First-principles data

When GaFe (Pm-3m) is calculated with PET-OMat-S (machine-learned potential), the bulk elastic modulus is 165 GPa. We ran PBEsol+D3 on BaZnGa2Cd intermetallic (I-4m2) (remark: doubtful: it includes the strain energy of another functional's geometry) and found that its E_form is -0.35 eV per atom. We ran r2SCAN+D3(BJ) on C7H4Br2Se (P21/m) and found that its calculated smallest direct gap is 1.121 eV. When MgHg4Zn3Se8 (P3m1) is calculated with r2SCAN, the direction-averaged hole mass mh (harmonic mean) is 0.128 m_0.